Simulation summary

HSE06 hybrid DFT run on β-N₂SZr₂, (10-10) face, outermost layer half a layer of S, subsurface ZrN, from the bulk band edges finished: CBM depth below vacuum = 4.22 eV
r²SCAN with HSE06 band edges run on Mg2SeS in P3m1, Cl on S's site, in the growth that favours it most (remark: further charges may be stable) finished: formation energy at the VBM for charge state +1 = -2.14 eV, formation energy at the VBM for charge state -1 = 5.72 eV
HSE06 hybrid DFT run on monoclinic hafnium(IV) oxide in P2₁/c, Hf vacancy paired with a W atom occupying a Hf lattice site (remark: W_Hf–v_Hf(+2) can rearrange into a lower defect; the host may rearrange around W_Hf–v_Hf(+2); a lower state of W_Hf–v_Hf(+2) may be missing; W_Hf–v_Hf can rearrange into a lower defect; v_Hf(+1) can rearrange into a lower defect; the host may rearrange around v_Hf(+1); a lower state of v_Hf(+1) may be missing) finished: E_bind (isolated defects minus complex) for Fermi level at the host's own trapped hole's level = -0.81 eV
r²SCAN with HSE06 band edges run on BaO₃Sr₂ in P-3m1, O interstitial (remark: further charges may be stable) finished: free-to-bound emission linewidth at 300 K (hole capture in charge state -2) = 0.60 eV
r2SCAN meta-GGA run on SrAg2Sn2 in I4/mmm, Ag and Sn on each other's sites, charge: 0 finished: formation energy of a close antisite pair = 0.59 eV
r²SCAN with HSE06 band edges run on rutile magnesium difluoride, H in an interstitial position (remark: further charges may be stable) finished: ZPL (h⁺ capture at q = -1) = 6.64 eV, lattice reorganization energy λ (h⁺ capture, initial q = -1) = 2.98 eV, avg. phonon energy (h⁺ capture at q = -1) = 49 meV, lower bound on the electron–phonon coupling strength (Huang–Rhys S) for hole capture at defect charge -1 = 60.8, classical nonradiative hole-trapping barrier (defect charge -1 before capture) = 1.13 eV, peak emission energy Eem for hole capture at charge -1 (if radiative) = 3.67 eV
r2SCAN meta-GGA run on NdNi₄Si in Cmmm, (001) face, outermost layer Ni₂Si, subsurface NdNi₂ finished: work function Φ = 4.96 eV
r²SCAN with HSE06 band edges run on beta-NaFeO2-type zinc germanium dinitride, antisite Zn on the Ge sublattice finished: (-/2-) thermodynamic transition level above the valence band edge = 1.72 eV, (-/2-) thermodynamic transition level below the conduction band edge = 1.53 eV
r²SCAN with HSE06 band edges run on bytízite (Cu₃SbSe₃), antisite Se on the Sb sublattice, defect formation energy minimized over growth conditions finished: formation energy at the VBM for charge state +1 = 1.30 eV, formation energy at the VBM for charge state -1 = 2.00 eV
HSE06 hybrid DFT run on CdMg₅O₆ in C2/m, O vacancy, Wyckoff 8j, x = 0.24, y = 0.18, z = 0.24 (remark: further charges may be stable) finished: (2+/+) thermodynamic transition level above the valence band edge = 2.21 eV, (2+/+) thermodynamic transition level below the conduction band edge = 2.34 eV, (+/0) thermodynamic transition level above the valence band edge = 2.66 eV, donor ionization energy (+/0) = 1.90 eV
r²SCAN with HSE06 band edges run on B-diniobium pentoxide, Sn atom occupying a Nb lattice site finished: number of unpaired electrons per defect of charge +1 = 0.00, number of unpaired electrons per defect of charge 0 = 1, number of unpaired electrons per defect of charge -1 = 0.00
r²SCAN with HSE06 band edges run on ordered Ga₀.₂₅Al₀.₇₅N in Pm, antisite N on the Al sublattice, 1b site (1.0, 0.5, 0.5) finished: PL FWHM (300 K, electron capture, initial charge +1) = 0.60 eV
r²SCAN+rVV10 with HSE06 band edges run on C₆H₄CsNO₃ in P2₁/c, Cl atom occupying an O lattice site, atomic position 4e: 0.14, 0.49, 0.16 (remark: further charges may be stable) finished: (+/0) thermodynamic transition level above the valence band edge = 1.80 eV, donor ionization energy (+/0) = 1.97 eV
r²SCAN+rVV10 with HSE06 band edges run on 1T-zirconium disulphide, P atom occupying a S lattice site, defect formation energy minimized over growth conditions finished: E_form (EF at midgap) = 1.11 eV
r²SCAN with HSE06 band edges run on Be₃F₉RbZn in P-6c2, Al atom occupying a Be lattice site finished: ZPL (h⁺ capture at q = -1) = 6.08 eV, lattice reorganization energy λ (h⁺ capture, initial q = -1) = 2.31 eV, peak emission energy Eem for hole capture at charge -1 (if radiative) = 3.77 eV, free-to-bound emission linewidth at 300 K (hole capture in charge state -1) = 0.94 eV
r²SCAN+U run on CaFe₀.₅V₀.₅O₃ in Pnma, randomly substituted solid solution finished: ΔEf = -2.67 eV/atom
HSE06 hybrid DFT run on IO₆PbRb in P6₃22, (10-12) face, outermost layer O, subsurface O and 2 O, from the bulk band edges finished: CBM depth below vacuum = 5.37 eV
r²SCAN with HSE06 band edges run on lithium tetrafluoroaurate (LiAuF₄) in C2/c, Cl atom occupying a F lattice site, on the 8f position with (x, y, z) = (0.13, 0.34, 0.18) finished: PL FWHM (300 K, electron capture, initial charge +1) = 0.52 eV
r2SCAN meta-GGA run on bcc gold, (110) face, outermost layer Au, subsurface Au finished: azimuthally averaged tensile surface stress = 2.0 N/m
HSE06 hybrid DFT run on Al₂MgO₆Ti in R3, Be atom occupying an Al lattice site, on the 3a site, fractional coordinates 0, 0, 0.21 finished: acceptor ionization energy (0/-) = 0.90 eV, (0/-) thermodynamic transition level below the conduction band edge = 4.34 eV
HSE06 hybrid DFT run on SrZrO3 in Cmcm, (110) surface, ending in 2 O over O, from the bulk band edges finished: CBM depth below vacuum = 1.92 eV
r2SCAN meta-GGA run on InGaZnO4 in P2/m, Al on Zn's site next to interstitial H, an ordered alloy (remark: at or just beyond a band edge in HSE06) finished: (2+/0) thermodynamic transition level above the valence band edge = 2.10 eV
r2SCAN meta-GGA run on magnesium heptaboride (MgB₇) in Imma, (110) face, outermost layer half a layer of B, subsurface Mg, from the bulk band edges finished: CBM depth below vacuum = 2.77 eV
r²SCAN with HSE06 band edges run on Cu₂HfSe₃ in C2/m, antisite Hf on the Cu sublattice, 4i site at (0.04, 0, 0.16), under the growth conditions most favorable for the defect (remark: further charges may be stable) finished: formation energy at the VBM for charge state +3 = 1.48 eV, formation energy at the VBM for charge state +2 = 1.99 eV, formation energy at the VBM for charge state +1 = 2.80 eV
PBE0 run on baddeleyite (zirconium(IV) oxide), O vacancy paired with an Y atom occupying a Zr lattice site finished: (+/0) thermodynamic transition level above the valence band edge = 4.25 eV, acceptor ionization energy (0/-) = 4.86 eV
r2SCAN meta-GGA run on erbium oxide hydroxide (ErO(OH)) in P2₁/m, (10-1) face, outermost layer H, subsurface O finished: Δz of surface H (positive away from the slab center) = 0.09 Å
r2SCAN meta-GGA run on Sr5Ag2Zn in I4/mcm, (001) surface, ending in half a plane of Zn over 2 Sr finished: specific surface energy = 0.46 J/m2
r2SCAN meta-GGA run on Gd₂IrO₆ in P2₁2₁2₁, (001) face, outermost layer O, subsurface O, O and Ir, from the bulk band edges finished: CBM depth below vacuum = 5.64 eV
r²SCAN+rVV10 run on ZnInAsTe in R3m, (01-18) surface, ending in half a plane of InAs over ZnTe, from the bulk band edges finished: CBM depth below vacuum = 4.56 eV
r²SCAN with HSE06 band edges run on Mo₂N₇Sr₅ in P-1, Mo vacancy, lattice site 2i, frac. coords [0.38, 0.79, 0.41] finished: acceptor ionization energy (0/-) = 1.41 eV, (0/-) thermodynamic transition level below the conduction band edge = 0.68 eV
r²SCAN with HSE06 band edges run on disilicon dinitride oxide (Si₂ON₂) in Cmc2₁, C atom occupying an O lattice site, defect formation energy minimized over growth conditions finished: E_form (EF at midgap) = 3.83 eV
r2SCAN meta-GGA run on monoclinic lanthanum(III) phosphate, (001) face, outermost layer O, subsurface 2 O finished: specific surface energy = 0.71 J/m2